Calculated properties

1. orthorhombic Ba2Y2Ni4O11 (Cmmm): r2SCAN meta-GGA largest local spin magnetic moment μ_spin 1.050 Bohr magnetons
2. orthorhombic MgSO4 (Cmcm): LAK (remark: doubtful: it includes the strain energy of another functional's geometry) heat of formation -2.22 eV/atom [experiment: formation enthalpy -1284.9 kJ/mol (298 K)]
3. rhombohedral ScGa2AlO6 (R3), -0.75% biaxial strain in the (0001) plane: DFT (PBEsol) (remark: without LO-TO splitting) top zone-centre optical mode 683 cm^-1
4. orthorhombic MgGdCu5 (Pnma): PBE+U magnetic moment per atom 0.00 μ_B/atom
5. rhombohedral PdAu (R-3m), +1.5% biaxial strain in the (0001) plane: BLYP D(E) averaged from about 0.2 eV below to about 0.2 eV above E_F 0.679 states/eV per atom, average Fermi velocity 4.663 10⁵ m/s, strain-induced change in total energy 3.465 meV per atom, half-trace of the in-plane stress tensor (compression negative) 1.943 GPa
6. hexagonal LuYN2 (P-6m2), at 5 GPa: HSE06+D3(BJ) theoretical minimum direct band gap 1.881 eV
7. trigonal ordered SnS1.5Se0.5 (P3m1): PBE+D3(BJ) (remark: doubtful: the gap is so narrow that the bands may be inverted) hole effective mass m_h* harmonically averaged over directions 0.576 mₑ
8. tetragonal Eu3In2O5F2 (I4/mmm), on the lattice of Ba3In2O5F2: DFT (PBEsol) magnetic moment per atom 1.72 μ_B/atom
9. orthorhombic Mn3Fe3Ga2 (Amm2), +3% biaxial strain in the (010) plane: DFT-LDA magnetic moment per atom 1.10 μ_B/atom
10. tetragonal ThCo2Ge2 (P4/nmm), spins alternating (110) planes: DFT-LDA (remark: doubtful) magnetic moment per atom 0.01 μ_B/atom
11. matlockite-type BaFBr, -2.4% uniaxial strain along [110]: DFT (PBE) strain-induced change in total energy 2.433 meV per atom, tension-positive uniaxial stress -1.268 GPa
12. tetragonal CaPbF4 (P4/nmm): rev-vdW-DF2 heat of formation -3.05 eV/atom
13. orthorhombic SrCaC2O6 (Pmc2_1), +0.75% biaxial strain in the (001) plane: r2SCAN+D4 effective mass of electrons 1.04 mₑ
14. monoclinic RbK5Cl6 (C2/m), +1.5% biaxial strain in the (100) plane: PBE+D3 hole effective mass m_h* harmonically averaged over directions 1.813 mₑ, strain-induced change in total energy 1.125 meV per atom, half-trace of the in-plane stress tensor (compression negative) 0.353 GPa
15. orthorhombic W2Ni3Co3 (Amm2), on the lattice of W2Rh3Co3: DFT (PBE) theoretical VBM–CBM gap 0.00 eV
16. KBiHf2O6 (Pmm2): SCAN effective mass of electrons 1.25 mₑ
17. Ta2RuCo (P4/mmm): DFT (PBEsol) (remark: not the ground state; without LO-TO splitting) top zone-centre optical mode 167 cm^-1
18. tetragonal LiHg2Al2 (P4/nmm): PET-OMAD-S (machine-learned potential) heat of formation -0.04 eV/atom
19. trigonal GaAl2N3 (P3m1), P3m1 order with 33% unlike pairs: PW91 energy per atom referenced to the P3m1-ordered phase with 17% unlike pairs -0.081 meV per atom
20. cubic BePr3PSe4 (P-43m), at 2 GPa: r2SCAN+D4 electronic DOS g(E_F) 2.509 states/eV per atom, spin polarisation near the Fermi level 99.77 %, largest local spin magnetic moment μ_spin 1.910 Bohr magnetons
21. orthorhombic ordered Sn0.2Si0.8C (Imm2): r2SCAN meta-GGA heat of formation -0.09 eV/atom
22. monoclinic ordered Sn1.5Si1.5Pb2 (Cm): DFT-LDA (remark: doubtful: it includes the strain energy of another functional's geometry) heat of formation 0.24 eV/atom
23. monoclinic RuIrO4 (P2_1/c), -3% biaxial strain in the (001) plane: DFT (PBEsol) mean atomic volume 9.2 A^3/atom
24. rock-salt VC: DFT-LDA mass density 6.119 g/cm³, mean nearest-neighbor separation 2.044 angstrom, lattice parameter along the a axis 4.088 angstrom, ⟨d_NN⟩ (V site, 6-fold coordination) 2.044 angstrom [experiment: density 5.81 g/cm³ (NaCl type, theoretical density), a = 4.165 Å (B1)]
25. alpha-quartz GeO2 (P3_221), +0.75% uniaxial strain along [1-100]: WC theoretical VBM–CBM gap 2.94 eV [experiment: unstrained GeO2 (hexagonal, quartz type, P3121): band gap 6.6 eV]
26. trigonal Sn2GeSe6 (P-31m): DFT-LDA (remark: without LO-TO splitting) top zone-centre optical mode 254 cm^-1
27. tetragonal ordered Cd0.5Zn0.5S (P-4m2), at 1.5 GPa: HSEsol theoretical VBM–CBM gap 2.53 eV
28. rhombohedral KLiO8Cl2 (R-3m), at 5 GPa: PET-MAD-S 1.6 (machine-learned potential) mean atomic volume 11.4 A^3/atom
29. rhombohedral Si5C3Ge2 (R3m), +2.25% shear strain between [0001] and [1-100]: PET-OMAD-S (machine-learned potential) strain-induced change in total energy 1.291 meV per atom, shear stress 1.347 GPa
30. monoclinic InGa2AlP4 (Cm): DFT-LDA mean atomic volume 21.0 A^3/atom
31. monoclinic ordered Ge0.8Si0.2 (C2/m): AM05 (remark: doubtful: it includes the strain energy of another functional's geometry) heat of formation 0.02 eV/atom
32. CaHgFe4O8 (R3m): rSCAN (remark: doubtful: it includes the strain energy of another functional's geometry) heat of formation -1.62 eV/atom